La₂Mo₂O₉ (P1, #1), CB electrons
functional: HSE06 + SOC
remark: The electrons are so heavy that they may hop rather than move in bands, which the calculation assumes
thermopower at 300 K for a doping level of 1e+18 cm⁻³: -694 uV/K
thermopower at 300 K for a doping level of 1e+19 cm⁻³: -496 uV/K
thermopower at 300 K for a doping level of 1e+20 cm⁻³: -298 uV/K
thermopower at 300 K for a doping level of 1e+21 cm⁻³: -102 uV/K